Simulation summary

orthorhombic In2Ni (100) [#70], film thickness 7.9 Å by r²SCAN+rVV10 → electronic density of states near the Fermi level (within about 0.2 eV) 0.479 states/eV per atom
rhombohedral AlBa2Zn (11-20) [#160], film thickness 6.7 Å by r2SCAN → electronic density of states near the Fermi level (within about 0.2 eV) 1.035 states/eV per atom
orthorhombic InSb2Zr (010) [#38], film thickness 5.9 Å by PBEsol (remark: doubtful) → electronic density of states near the Fermi level (within about 0.2 eV) 0.643 states/eV per atom
rhombohedral BaCuIrNi [#160] by PBEsol+SOC → electronic density of states near the Fermi level (within about 0.2 eV) 0.719 states/eV per atom
TaIr [Pmma], (100) surface, 13.7 Å film by BLYP → electronic density of states near the Fermi level (within about 0.2 eV) 0.602 states/eV per atom
orthorhombic NbNiSi (100) [#62], film thickness 9.3 Å by BEEF-vdW → electronic density of states near the Fermi level (within about 0.2 eV) 0.707 states/eV per atom
tetragonal SnTaTi (001) [#139], film thickness 14.6 Å by r²SCAN+SOC → electronic density of states near the Fermi level (within about 0.2 eV) 0.507 states/eV per atom
rhombohedral Fe6Ge4Zr (0001) [#166], film thickness 6.6 Å by r²SCAN+rVV10 (remark: not the ground state; doubtful) → electronic density of states near the Fermi level (within about 0.2 eV) 0.482 states/eV per atom, spin polarization around the Fermi energy -6.35 %
Al3CuFe2, slab model of the (110) surface, with a thickness of about 8 Å by r2SCAN → electronic density of states near the Fermi level (within about 0.2 eV) 0.479 states/eV per atom, spin polarization around the Fermi energy -39.93 %, largest local spin magnetic moment μ_spin 2.625 μB
orthorhombic RhSc3 (100) [#62], film thickness 9.8 Å by r2SCAN → electronic density of states near the Fermi level (within about 0.2 eV) 1.457 states/eV per atom
IrNb, slab model of the (001) surface, with a thickness of about 10 Å by PBEsol → electronic density of states near the Fermi level (within about 0.2 eV) 0.791 states/eV per atom
TiNb4C4 [I4/m], (001) surface, 6.7 Å film by vdW-DF3-opt1 (remark: doubtful) → electronic density of states near the Fermi level (within about 0.2 eV) 0.402 states/eV per atom
LaPd8In2 [P-1], (010) surface, 6.2 Å film by HSE06 (remark: doubtful) → electronic density of states near the Fermi level (within about 0.2 eV) 0.241 states/eV per atom
Al4Ir2Mn, slab model of the (0001) surface, film thickness ~13 Å, plane indexed on the ordered lattice, Ga replacing the outermost Al atoms by LDA → electronic density of states near the Fermi level (within about 0.2 eV) 0.546 states/eV per atom, spin polarization around the Fermi energy -41.61 %, largest local spin magnetic moment μ_spin 2.867 μB
LaPd4Sn2 [P42/mnm], (001) surface, 4.2 Å film by PBEsol → electronic density of states near the Fermi level (within about 0.2 eV) 1.023 states/eV per atom
Cu3NiPt2, slab model of the (001) surface, film thickness ~11 Å, plane indexed on the ordered lattice, Fe replacing the outermost Cu atoms by HSE06 (remark: doubtful) → electronic density of states near the Fermi level (within about 0.2 eV) 0.314 states/eV per atom, spin polarization around the Fermi energy -38.48 %
tetragonal Ir2VZn (110) [#123], film thickness 9.9 Å by PBEsol → electronic density of states near the Fermi level (within about 0.2 eV) 0.625 states/eV per atom
AuGeTe4, slab model of the (100) surface, film thickness ~10 Å, plane indexed on the ordered lattice, S replacing the outermost Te atoms by PBEsol (remark: doubtful) → electronic density of states near the Fermi level (within about 0.2 eV) 0.434 states/eV per atom
tetragonal RhRuTiZn (110) [#99], film thickness 6.5 Å by r²SCAN+SOC → electronic density of states near the Fermi level (within about 0.2 eV) 0.686 states/eV per atom
monoclinic Mo2ReSSe5 [#8], freestanding sheet, 1-layer by BEEF-vdW (remark: doubtful: the average over energy may be far from the value at the Fermi level itself, and can even change the other way) → electronic density of states near the Fermi level (within about 0.2 eV) 0.621 states/eV per atom
tetragonal MoNb5Ti2 (100) [#139], film thickness 4.6 Å by r2SCAN → electronic density of states near the Fermi level (within about 0.2 eV) 1.371 states/eV per atom
body-centered tetragonal Sn (101) [#139], film thickness 7.7 Å by MVS (remark: doubtful) → electronic density of states near the Fermi level (within about 0.2 eV) 0.389 states/eV per atom
monoclinic AsNbSe5 [#11], freestanding sheet, 2L by LDA (remark: doubtful) → electronic density of states near the Fermi level (within about 0.2 eV) 0.360 states/eV per atom
hexagonal InNi2Y [#194] by HSE06 → electronic density of states near the Fermi level (within about 0.2 eV) 0.490 states/eV per atom
Zr3Ir2AuAl3 [P-62m] by vdW-DF-cx → electronic density of states near the Fermi level (within about 0.2 eV) 0.319 states/eV per atom
RuRh2Pd [P4/mmm], (110) surface, 7.6 Å film by mTASK → electronic density of states near the Fermi level (within about 0.2 eV) 1.143 states/eV per atom
orthorhombic Pd2S2Y7 (010) [#44], film thickness 14.9 Å by r²SCAN+SOC → electronic density of states near the Fermi level (within about 0.2 eV) 1.042 states/eV per atom
trigonal Ga2Pt2ScSr (10-10) [#164], film thickness 11.4 Å by r2SCAN → electronic density of states near the Fermi level (within about 0.2 eV) 0.643 states/eV per atom
tetragonal Mg2SrY (110) [#123], film thickness 13.9 Å by r2SCAN → electronic density of states near the Fermi level (within about 0.2 eV) 1.105 states/eV per atom
RuRh2Pt6 [C2/m] by PBEsol → electronic density of states near the Fermi level (within about 0.2 eV) 1.585 states/eV per atom
monoclinic Ag5AuZn6 (100) [#12], film thickness 13.5 Å by SG4 → electronic density of states near the Fermi level (within about 0.2 eV) 0.300 states/eV per atom
trigonal BHf4In2N (10-10) [#164], film thickness 5.8 Å by HISS → electronic density of states near the Fermi level (within about 0.2 eV) 0.527 states/eV per atom